Computed values

When CaOCl (C2/m, monoclinic) is calculated with MACE-MPA-0+D3(BJ) (machine-learned potential), the lowest optical-branch frequency at the BZ center (negative for an imaginary mode) is 105.9 cm⁻¹. When Ga3CuAsPTe2 (I212121, orthorhombic) is calculated with r²SCAN, the atomic volume is 24.3 Å^3/atom. When MnP-type PtGe(110) (Pnma, orthorhombic) (film thickness 4.7 Å) is calculated with MACE-MPA-0 (machine-learned potential), the surface energy is 1.01 J/m2. When AuMoV2 (P4/nmm, tetragonal) is calculated with GGA-PBEsol, the DOS near E_F (about ±0.2 eV) is 0.765 states/eV per atom, the Voigt–Reuss–Hill shear modulus is 70.58 GPa, the polycrystalline Young's modulus (Hill) is 190.8 GPa, the stiffness matrix element C11 is 338.2 GPa, the stiffness matrix element C12 is 151.9 GPa and the stiffness matrix element C13 is 164.9 GPa.